## oxygen solute at the Σ11[1$\bar{1}$0](113) symmetrical tilt grain boundary in face-centered cubic silver, 0.70 nm² per solute atom
r²SCAN results
remark: not checked against measurements
free-surface segregation energy, ΔE$_{seg}$^FS, relative to interstitial solute in bulk Ag, for the lowest-energy site on either fracture surface (negative = segregation favored): -0.88 eV